DFT results

Task: estimate the r²SCAN+rVV10 result for the reaction O-AlMe(OiPr)* + O → O-Al(OiPr)(CH2)* + OH (hydrogen abstraction by a radical; following O-H* + AlMe2(OiPr) → O-AlMe(OiPr)* + CH4; the grafted Al is bonded to one O and one OH of the surface) on α-cristobalite SiO2(101) with 4.9 single silanols per nm² (1.63 nm² cell) (remark: not checked against measurements; a lower path may exist).
Answer: activation barrier from the adsorbed state 0.05 eV, ΔETS with reactants at infinite separation as reference -0.08 eV, reverse barrier from the adsorbed products 0.41 eV and Ea,overall incl. desorption (largest energy increase from any state to a later one) 0.23 eV